First-principles data

InGaAl2O6 (space group R3), R3 order with 88% unlike pairs | r2SCAN | energy relative to the R3 order with 25% unlike pairs: 13.84 meV/atom
rhombohedral Mg2GeSiO6 (space group No. 146), R3 chemical order, 100% hetero-pairs | r2SCAN (remark: doubtful: it includes the strain energy of another functional's geometry) | energy relative to the R3 order with 25% unlike pairs: 87.50 meV/atom